Computed values

HSE06@PBE gives a sheet of GeSe (+0.8% uniaxial strain along a shortest lattice vector) an electron affinity of 3.19 eV.